HSE06 gives Ge2TeI2 (R-3m) a calculated lowest direct bandgap of 1.67 eV.

r²SCAN+rVV10 gives BaSnS (P4/nmm) a volume per atom of 32.5 A^3/atom.